DFT-PBEsol gives the (10-11) facet of AgAl [R-3m] (10.2 Å film) (remark: doubtful) a mean density of states in a window of roughly ±0.2 eV centred on EF of 0.288 states/eV per atom. DFT (LDA) gives the (1 0 0) facet of Co2Sb [P4/nmm] (5.6 Å film) a mean density of states in a window of roughly ±0.2 eV centred on EF of 1.344 states/eV per atom, a spin polarization around the Fermi energy of -53.39 % and a largest local magnetic moment (spin contribution) of 1.353 Bohr magnetons. DFT-PBEsol gives the (0 1 0) facet of TiNiS2 [Imm2] (5.6 Å film) a mean density of states in a window of roughly ±0.2 eV centred on EF of 1.103 states/eV per atom. rev-vdW-DF2 gives GaAl2 [Immm] a mean density of states in a window of roughly ±0.2 eV centred on EF of 0.404 states/eV per atom.